MgZnSSe [Pmm2], +2% uniaxial deformation along [001]
functional: PBEsol+SOC
mean electron effective mass: 0.17 m_e